C in place of O with additional F near the interface of amorphous SiO2 atop amorphous InGaZnO4 in model 2, 4.0 angstroms inside the InGaZnO4 (amorphous) from interface 1 | DFT-r2SCAN (remark: one site in one model; includes a wider rearrangement of the stack; an unsure charge correction; not checked against measurements) | binding energy of F relative to interstitial F at 7.0 Å into the amorphous InGaZnO4, positive for bound, EF at the a-InGaZnO4 VBM: 0.99 eV | Eb (positive if bound) vs. interstitial F 7.0 Å into amorphous InGaZnO4, EF at mid-gap of amorphous InGaZnO4: 1.53 eV | Eb(F) referenced to F interstitial 7.0 Å inside a-InGaZnO4, bound > 0, EF = EC of a-InGaZnO4: 1.53 eV